Computed values

| Crystal | Space group | Case | Functional | Remark | Result |
|---|---|---|---|---|---|
| CSi$_3$ | P3m1 | arsenic dopant on a silicon site (next to 1 C), sublattice concentration 1/27 | r2SCAN meta-GGA | - | ΔE$_{sub}$ 0.9 eV |
| ordered Mg$_{0.5}$Hg$_{0.25}$Zn$_{0.25}$O | Amm2 | (010) facet, slab thickness = 4.0 Å | MACE-MPA-0 (machine-learned potential) | doubtful: the cells may differ in a second way, such as a distortion that only some of them made, so their differences needn't come from the stated change | surface formation energy 2.5 J/m² |
| ordered InP$_{0.25}$As$_{0.5}$Sb$_{0.25}$ | Pm | neutral indium vacancy (next to 3 As and 1 Sb), 32-atom supercell | DFT (PBEsol) | - | calculated electronic gap between occupied and empty levels 0.000 eV |
| hübnerite (manganese tungstate) | - | (001) facet, slab thickness = 10.0 Å | PW91 | - | electron affinity 4.4 eV |
| PdMnTe$_2$ | P-3m1 | (11-20) facet, slab thickness = 8.3 Å | PW91 | - | E$_{vac}$ − E$_F$ 4.6 eV |
| WNbS$_2$Se$_2$ | Cm | - | r²SCAN+D3(BJ) | - | formation enthalpy -1.0 eV/atom |
| GeSiO4 | Pc | - | PBE0@PBE | - | calculated minimum direct band gap 7.360 eV |
| GaLiCs$_2$H$_6$ | P-3m1 | - | DFT-LDA | - | mean atomic volume 15 Å³ per atom |